With DFT (r2SCAN), we obtain for monoclinic Pb3GeSn8S8Te2Se2 (Cm) (remark: doubtful: the cell and its end members may not have kept one structure) an excess enthalpy over a mechanical mixture of Cm Pb2Sn4S4TeSe and Cm Ge2Sn4S4TeSe of 2.419 meV per atom.